According to scalar-relativistic r2SCAN, a single gas-phase pair of neutral Cu and Tc atoms (lowest electronic state found, relative to the separated-atom limit) (remark: not checked against measurements) has an interaction energy (0.7 Å apart) of 561.9 eV and an interaction energy (0.8 Å apart) of 322.3 eV. According to transition-state theory on optB88-vdW//r2SCAN+rVV10, the reaction O-[C3H9Si]* + MoO2Cl2 → O-MoOCl2(O[C3H9Si])* at a full inhibitor layer of (dimethylamino)trimethylsilane (bound by SiMe3(NMe2) + H* → SiC3H9* + C2H7N; 2.7 per nm²) on amorphous Al2O3 with 7.2 OH per nm² (1.11 nm² cell, gas at 10 Pa) (remark: not checked against measurements; one patch of a glass that a learned potential made; the slab has a lower form; with estimated vibrations) has a log10 of the rate constant of the reaction from the adsorbed state in s⁻¹ (400 °C) of 2.4. At the LDA level, (Zn, Si)-codoped w-AlN with Zn on 8.33% and Si on 8.33% of cation sites ((0001) thin film under +2% biaxial strain, one quasirandom Al40Zn4Si4N48 supercell, monodomain state) (remark: the same calculation in r2SCAN+rVV10 missed its lab check) shows a piezoelectric constant d33,f of a clamped film (along its normal) of 6.36 pm/V. According to r2SCAN+rVV10, the reaction Si-H + HF → Si-F + H2 of one molecule with one Si-H bond in hydrogenated amorphous silicon carbide (SiC:H) with 42% H (modelled as Si40C44H60) (at one 1.48 Å bond picked as typical, with the attacked Si bonded to 1 H and 3 C, and the leaving H to 1 Si, at the transition state) (remark: the glass is a bond-switching model) has a Bader charge of the attacked Si of 2.74 e, a Bader charge of the leaving H of -0.40 e, a Bader charge of the molecule's F of -0.78 e and a Bader charge of the transferred H of 0.34 e. According to ωB97M-V//ωB97X-D3(BJ), the gas-phase dissociation WCpH2⁻ → WH2⁻ + Cp (remark: not checked against measurements) has a dissociation energy at 0 K of 4.41 eV. At the PBE0-D3(BJ)//ωB97X-D3(BJ) level, gaseous Hdmae (name: 2-dimethylaminoethanol) shows a vertical ionization energy of 8.63 eV and an adiabatic ionization energy of 7.44 eV. According to transition-state theory on rev-vdW-DF2//r2SCAN+rVV10, the reaction O-H* + MoO2Br2 → O-MoO2Br* + HBr on a-TiO2 (4.1 OH/nm²) (at a gas pressure of 10 Pa, in a 1.46 nm² simulation cell) (remark: not checked against measurements; one patch of a glass that a learned potential made) has a Arrhenius activation energy of desorption of the gaseous product (250 °C) of 0.30 eV and a log10 of the rate constant of desorption of the gaseous product in s⁻¹ (250 °C) of 12.3. According to r²SCAN, polar orthorhombic Hf0.5Zr0.5O2 whose cation sites are 3.12% Gd and 3.12% Sc, with 1.56% of the O sites vacant to compensate (relaxed lattice parameters and positions (zero stress), one Hf15Zr15GdScO63 SQS, no configurational averaging) has a mean static permittivity (at fixed strain) of 24.1, a static permittivity along the long axis a (at fixed strain) of 20.7, a static permittivity along b (at fixed strain) of 25.3 and a static permittivity along the polar axis c (at fixed strain) of 26.3. According to ωB97M-V//r2SCAN+rVV10, the reaction Y-O-H* + Hf(NMe2)4 → Y-O-Hf(NMe2)3* + HNMe2 (next cycle's ligand exchange; following O-H* + YCp3 → O-Y(C5H5)2* + CpH and then O-Y(C5H5)2* + H2O → O-Y(C5H5)(OH)* + CpH and then O-Y(C5H5)(OH)* + H2O → O-Y(OH)2* + CpH; the grafted Y is bonded to three O and one OH of the surface) on SiO2(101) surface (α-cristobalite) bearing 4.9 OH/nm² as single silanols (A = 1.63 nm² per surface cell) (remark: r2SCAN+rVV10 missed its lab check on barriers; a barrierless path may exist; a lower path may exist; a surface group had already gained or lost an atom, unlike in the equation; includes a rearrangement after desorption; the reference surface relaxed to a lower form; the starting fragment isn't quite the equation's) has an overall barrier (largest rise from any state to a later one, desorption included) of 0.35 eV. At the RPBE//rev-vdW-DF2 level, Ta(NH3)I* → TaI* + NH3* on the N-terminated ε-TaN(10-11) surface (remark: this method puts whole depositions too far uphill) shows a reaction energy (each species adsorbed separately) of -0.40 eV. According to r²SCAN, an O atom (bonded to 2 In and 2 Zn; 3.72 Å from the defect) at interstitial H (charge -1; as a hydroxyl; nearest metals Zn at 2.5 Å, In at 2.7 Å, Ga at 2.8 Å, In at 2.8 Å and In at 3.0 Å) in amorphous In-Ga-Zn-O (In:Ga:Zn = 1:3:2) (remark: not checked against measurements; a learned potential made the glass; metals trap two of the electrons, and in HSE06 such forms are almost never as stable as charge +1; includes a lasting rearrangement of the glass; without the cell's charged background, about 0.2 eV higher per unit of positive charge; with the core hole its sign may differ) has an initial-state O 1s binding-energy shift (relative to its element's mean in the defect-free film) of 0.35 eV and an initial-state O 1s binding-energy shift (relative to the same atom without the defect) of 0.19 eV. According to r2SCAN+rVV10, one NH3 molecule in amorphous SiBCN with 8% H (modelled as Si28B24N54C8H10) (at one cell's bottleneck, in a ring of 6 Si, 3 B, 2 C and 7 N atoms, centred 1.44 Å from the nearest atom of the undisturbed glass, closest contact N to H 1.99 Å, at the transition state) (remark: the glass is a bond-switching model; for the intact gas, which may also react with the glass) has a harmonic wavenumber of the guest with the glass held still (7th highest mode) of 650 cm-1, a harmonic wavenumber of the guest with the glass held still (8th highest mode) of 460 cm-1, a harmonic wavenumber of the guest with the glass held still (9th highest mode) of 390 cm-1, a harmonic wavenumber of the guest with the glass held still (10th highest mode) of 280 cm-1 and a harmonic wavenumber of the guest with the glass held still (11th highest mode) of 200 cm-1. According to r²SCAN, polar orthorhombic ZrO2 whose cation sites are 6.25% La and 3.12% Ce, with 1.56% of the O sites vacant to compensate (no applied stress, Zr29La2CeO63 quasirandom supercell (one configuration), homogeneous reversal via polar-spacer layer interchange) (remark: not checked against measurements) has a switching barrier of 31.8 meV per formula unit, an energy of the reversed state relative to the start, with the dopants left in place of 15.9 meV per formula unit and a spontaneous polarization (half the charge switched along c) of 42.1 μC/cm². According to ωB97M-V//ωB97X-D3(BJ), gaseous ZrCl⁺ (cation of: zirconium monochloride) has a ground-state spin multiplicity of 3. According to B2GP-PLYP-D3(BJ)//ωB97X-D3(BJ), the gas-phase dissociative ionization e⁻ + Ti(NMe2) → Ti⁺ + NMe2 + 2 e⁻ (remark: not checked against measurements; a ground state's spin is unsure) has a thermochemical threshold energy at 0 K of 9.56 eV. At the HSE06 on r2SCAN geometries level, the intrinsic stacking fault on (111) in InAs [F-43m] (under 2% tensile biaxial strain in the plane, repeated every 49 Å) (remark: not checked against measurements; the cell has little or no gap) shows a theoretical band gap narrowing of 0.045 eV, a valence band edge relative to the perfect crystal's of 0.039 eV, a conduction band edge relative to the perfect crystal's of -0.006 eV and a theoretical band gap without the fault of 0.157 eV. According to HSE06, a vacancy of Sn in rutile SnO2 [P42/mnm] (charge -3, spin 1/2, about C1 symmetry, nucleus: O with 3 Sn at 2.07 to 2.08 Å, 2.61 Å from the atom with the most spin) has an isotropic ¹⁷O hyperfine coupling a of -13.4 MHz, an axial ¹⁷O hyperfine coupling b (A∥ = a + 2b) of -12.1 MHz, a quadrupole coupling eQVzz/h of ¹⁷O of 5.79 MHz, a field-gradient asymmetry η of 0.11, a net spin on the atom (in its Voronoi cell) of 0.065 electrons and a net s spin on the atom (in its PAW sphere) of 0.002 electrons. At the LAK on r2SCAN geometries level, a Ga atom (bonded to 4 O at 1.81 to 1.88 Å) in In-Ga-O in the amorphous phase (In:Ga at. ratio 1:1) (defect-free, melt-quenched sample 4) (remark: such values missed their lab check; a learned potential made the glass) shows a quadrupole coupling C_Q of ⁷¹Ga of 22.6 MHz. According to rev-vdW-DF2//r2SCAN+rVV10, tetrakis(dimethylamido)hafnium adsorbed on amorphous Ta2O5 with 4.7 OH per nm² (1.27 nm² cell) (remark: not checked against measurements; one patch of a glass that a learned potential made; the slab has a lower form) has a molecular adsorption energy (negative if bound) of -1.83 eV. According to RPBE, a 6-atom Pd cluster on Cu(100) (lowest form found, unreacted with the surface) (remark: the same calculation in r2SCAN+rVV10 missed its lab check; a larger cell may hold a lower, longer shape; this method wrongly makes the bulk metal magnetic) has an energy per atom relative to the bulk metal of 0.03 eV. At the PBE0-D3(BJ) on r2SCAN+rVV10 geometries level, the reaction Ta-N + H2O → Ta-OH + H-N of one molecule with one Ta-N bond in a-Ta3N5 (at one representative 2.09 Å Ta–N bond, attacked Ta coordinated by 5 N, leaving N by 4 Ta at 97°, 99° and 148° to that bond) (remark: a learned potential made the glass; the attacked bond doesn't fully break) shows a theoretical gap of the cell at Γ (at the transition state) of 3.02 eV and a theoretical gap of the cell at Γ (in the product) of 3.01 eV. At the PBEsol on r2SCAN+rVV10 geometries level, a substrate-free film of 5 cation planes cleaved parallel to (111) from a rhombohedral HfO2 crystal (R3) (indexed on a 5.1 × 5.1 × 5.1 Å cell, with 4 H2O taken up on each face per 44 Å² cell, faces named by its polarization as cut) (remark: not checked against measurements; the film left that phase as it relaxed, and what it became depends on the search) shows an excess energy per surface area (mean of both faces, relative to the crystal and free H2O at 0 K) of -0.668 J/m² and an energy relative to the bulk monoclinic (P21/c) phase and free H2O at 0 K of 8.8 meV per cation. At the PBE0-D3(BJ)//ωB97X-D3(BJ) level, the gas-phase dissociative electron attachment e⁻ + SiH2F → SiH2⁻ + F (remark: not checked against measurements) shows a thermochemical threshold energy at 0 K of 4.18 eV. According to ωB97M-V without VV10//ωB97X-D3(BJ), gaseous GeF2Cl (name: chlorodifluorogermyl radical) has a dipole moment of 2.01 D.